Cr adatom at a close-packed Au(100) step
functional: transition-state theory on PBEsol with r²SCAN+rVV10's prefactor
remark: the same calculation in r2SCAN+rVV10 missed its lab check on barriers
terrace diffusion hop rate per path at 25 °C: 0.21 s⁻¹
terrace diffusion hop rate per path at 100 °C: 98 s⁻¹
terrace diffusion hop rate per path at 250 °C: 110000 s⁻¹
terrace diffusion hop rate per path at 400 °C: 5.3e+06 s⁻¹

a single Ta adatom at an A step (with a square microfacet) of Cu(111)
functional: transition-state theory on r²SCAN+rVV10
remark: this method missed its lab check on barriers; the adatom is metastable, as it's lower once it enters or rearranges the surface; functionals disagree on its spin; only a scale, as the barrier is under 3 kT
terrace diffusion hop rate per path at 100 °C: 1.4e+11 s⁻¹
terrace diffusion hop rate per path at 250 °C: 2.8e+11 s⁻¹
terrace diffusion hop rate per path at 400 °C: 4.1e+11 s⁻¹

a single Nb adatom at an A step (with a square microfacet) of Os(0001)
functional: transition-state theory on RPBE with r²SCAN+rVV10's prefactor
remark: the same calculation in r2SCAN+rVV10 missed its lab check on barriers
terrace diffusion hop rate per path at 25 °C: 4100 s⁻¹
terrace diffusion hop rate per path at 100 °C: 250000 s⁻¹
terrace diffusion hop rate per path at 250 °C: 2.6e+07 s⁻¹
terrace diffusion hop rate per path at 400 °C: 3.5e+08 s⁻¹

adsorbed Pt monomer at a type-B step (triangular microfacet) on Rh(111)
functional: transition-state theory on r²SCAN+rVV10 with PBEsol's prefactor
remark: this method missed its lab check on barriers; the slab's magnetism may be an artefact
terrace diffusion hop rate per path at 25 °C: 3.1e+08 s⁻¹
terrace diffusion hop rate per path at 100 °C: 1.7e+09 s⁻¹
terrace diffusion hop rate per path at 250 °C: 1.2e+10 s⁻¹
terrace diffusion hop rate per path at 400 °C: 3.5e+10 s⁻¹